compound & system & theory & bond length C-H [Å] & bond length C-Si [Å] \\
\hline
α-cristobalite SiO2(101) with 4.9 Si-CH3 per nm² & surface C atom (bonded to 3 H and Si; level with the surface's top heavy atom; one of 4 alike) & r2SCAN+rVV10 & 1.09 & 1.84 \\